Computed values

| crystal | symmetry | method | B_0 [GPa] |
|---|---|---|---|
| LiScAgAl | F-43m | HSE | 79 |